Q: What does PBE0-D3(BJ) give for the gas-phase reaction TaF4(SH) → TaF4 + SH?
A: The Ta-S distance to the leaving ligand in the reactant is 2.363 Å, the total Wiberg-Mayer bond order to the leaving ligand is 1.12, the relaxed force constant of the bond that breaks is 239 N/m, the Bader charge on the leaving ligand in the reactant is -0.41 e and the electronic dissociation energy to unrelaxed fragments is 377 kJ/mol.